{"formula": "magnesium at the coherent heterophase boundary joining the (111) plane of rhodium to the (0001) plane of ruthenium", "case": "most stable site, one solute atom per 0.75 nm², matched at 1:1 surface cells, rotated by 0°, Ru strained by -0.6% and -0.6%", "xc": "DFT-r2SCAN", "remark": "an idealized interface, with no sites tried inside the Ru", "shortest Mg–Rh interatomic distance involving the solute [Å]": 2.70, "atoms-in-molecules (AIM) charge of the Mg solute atom [e]": 1.61, "Voronoi polyhedral volume of the Mg solute atom [Å^3]": 14.1}